Calculated properties

Within r2SCAN, Co-site Sc in B2 CoFe (3.7% Sc-doped) is found to have an electronic DOS in a window of about ±0.4 eV centered on the Fermi energy of 0.417 states/eV per atom, a DOS spin polarization near E_F of -32.23 %, a total spin moment m_s of the cell of 125.8 Bohr magnetons and a largest single-site spin moment (m_max) of 3.094 Bohr magnetons.

Within rVV10, a two-dimensional structure of monoclinic SbAsTe3 (C2/m) (number of layers: 1) is found to have a formation enthalpy of 0.09 eV/atom.

triclinic BaMnP2O7 (P-1) was studied in r2SCAN, where its largest single-site spin moment (m_max) equals 4.341 Bohr magnetons.

Within BEEF-vdW, hexagonal TiNbMo2N4 (11-20) (P-6m2) (4.3 Å slab) is found to have an E_vac − E_F of 3.99 eV.

Within r2SCAN, In-site Zn (site 2 of 5) in orthorhombic NiAg8In5 (Amm2) (10% Zn-doped) (remark: doubtful: the k-mesh, or the interpolation on it, may be too coarse) is found to have a length of lattice vector a of 4.614 angstrom, a cell parameter along the b axis of 3.111 angstrom and a cell length c of 35.62 angstrom.

tetragonal LaAg2Sn2 (100) (I4/mmm) (9.0 Å slab) was studied in PBEsol, where its surface formation energy equals 1.12 J m-2.

monoclinic La3NPBi (010) (P21/m) (8.6 Å slab) was studied in r²SCAN+SOC, where its valence band maximum below the vacuum level equals 2.82 eV.

Within HSE06, Pt-site Pd in Cr3Si-type Ti3Pt (substituted fraction x = 1/8) is found to have an electronic DOS in a window of about ±0.4 eV centered on the Fermi energy of 0.861 states/eV per atom.

Within r2SCAN, orthorhombic La3B2N4 (100) (Immm) (5.4 Å slab) (remark: doubtful: the cells may differ in a second way, such as a distortion that only some of them made, so their differences needn't come from the stated change) is found to have a surface formation energy of 1.38 J m-2.

tetragonal ScPtAg (001) (P4/nmm) (8.7 Å slab) was studied in HSE06, where its E_vac − E_F equals 4.57 eV.

Within HSE06, tetragonal TaRh2Zn (I4/mmm) (remark: doubtful: it includes the strain energy of another functional's geometry) is found to have a formation enthalpy of -0.79 eV/atom.

Within rev-vdW-DF2, a neutral Ni interstitial in NiSn2 (Fm-3m) (24-atom cell) is found to have an electronic DOS in a window of about ±0.4 eV centered on the Fermi energy of 0.444 states/eV per atom.

orthorhombic Mg2GeSiN4 (Pmn21) was studied in PET-OMAD-S (machine-learned potential), where its bulk modulus B_0 equals 162 GPa.

A neutral Te-on-Se antisite in PbCd3SeTe3 (Pmm2) (32-atom cell, from the pure elements) was studied in r2SCAN, where its defect formation energy equals 0.42 eV.

O-site Cl (3-fold site) in rhombohedral Mn5O8 (R-3m) (substituted fraction x = 1/16) was studied in PBEsol, where its length of lattice vector a equals 5.738 angstrom, its cell length c equals 14.35 angstrom, its mean distance between the dopant and its 3 nearest neighbours equals 2.307 angstrom and its relative variation of the volume per atom equals 2.402 %.

A neutral vacancy on the Cu sublattice (4-fold site) in tetragonal Sr2AgCu3P4 (P-4m2) (cell size N_atoms = 30) was studied in r2SCAN, where its mean radial displacement of the defect's first coordination shell (positive outward) equals 0.141 angstrom and its maximum atomic displacement in the host lattice equals 0.157 angstrom.

Within r²SCAN+rVV10, F substituting for O (site 7 of 8) in HfTiGe2O8 (Pm) (1 in 32) is found to have an energy of substitution of -0.01 eV.

Within PBEsol+DMFT, rhombohedral Tl2MnSnCl6 (11-20) (R-3) (11.1 Å slab) (remark: not the ground state) is found to have a largest long-lived d-shell local moment in the paramagnetic state of 4.849 Bohr magnetons and a largest instantaneous d-electron local moment of 4.865 Bohr magnetons.

CsCl-type cobalt monoaluminide was studied in optB88-vdW, where its electronic DOS in a window of about ±0.4 eV centered on the Fermi energy equals 0.475 states/eV per atom.

monoclinic CdSn5TeS5 (Cm) was studied in BEEF-vdW (remark: doubtful: it includes the strain energy of another functional's geometry), where its formation enthalpy equals -0.45 eV/atom.

Within LDA, monoclinic PtNiCu2Al6 (010) (Cm) (6.2 Å slab) is found to have an E_vac − E_F of 4.69 eV.

Sn-site As (next to 2 Ge and 2 Sn) in orthorhombic Si2GeSn (Pmm2) (substituted fraction x = 1/8) was studied in HSE06, where its electronic DOS in a window of about ±0.4 eV centered on the Fermi energy equals 0.141 states/eV per atom.

Within PBEsol, tetragonal GeSi4 (101) (I41/amd) (hydrogen-terminated film, 11.5 Å thick) is found to have an electron affinity χ of 3.73 eV.

Within HSE06, hexagonal MgZnIn (11-20) (P-6m2) (9.3 Å slab) (remark: doubtful) is found to have an electronic DOS in a window of about ±0.2 eV centered on the Fermi energy of 0.411 states/eV per atom.